{"compound": "InGaZnO4 with an amorphous structure", "system": "O atom (bonded to 3 In and 1 Zn; 3.48 Å from the defect) at an O vacancy holding one H (charge -1; as H on metal; the missing O was bonded to 3 In and 1 Ga; nearest metals In at 1.6 Å, In at 1.8 Å, In at 2.2 Å, Zn at 3.5 Å and Ga at 3.6 Å)", "method": "HSE06 on r2SCAN geometries", "remark": "such values missed their lab check; a learned potential made the glass; metals trap two of the electrons, and in HSE06 such forms are almost never as stable as charge +1", "¹⁷O quadrupolar coupling constant C_Q [MHz]": 1.98}